We ran LAK on ordered Sn0.25Si0.75STe in P1, No. 1 and found that its mean electron mass is 1.04 m_e.

When Sc2VAsO8 in I-4m2, No. 119 is calculated with LDA+U, the mean electron mass is 1.75 m_e.

We ran GGA-PBEsol on ordered MgPbTe0.25S0.75Se in P1, No. 1 (remark: doubtful) and found that its mean electron mass is 0.34 m_e.

We ran r2SCAN meta-GGA on KIrSe2 in R-3m, No. 166 and found that its mean electron mass is 0.34 m_e.

We ran GGA-PBEsol on ordered Sr0.5Ca1.5AuP in Cm, No. 8 (remark: doubtful: it relaxed to a cell whose proportions differ from the given one's by over 8%) and found that its mean electron mass is 0.48 m_e.

We ran r2SCAN meta-GGA on ordered Sr2Hf0.5Ti0.5O4 in Cmmm, No. 65 (remark: doubtful) and found that its mean electron mass is 0.71 m_e.

We ran r2SCAN meta-GGA on Cu2GaBS4 in Ama2 (remark: doubtful: the gap is so narrow that the bands may be inverted) and found that its mean electron mass is 0.25 m_e.

We ran GGA-PBEsol on SrTeH2F4 in P-1, No. 2 (remark: doubtful) and found that its mean electron mass is 0.54 m_e.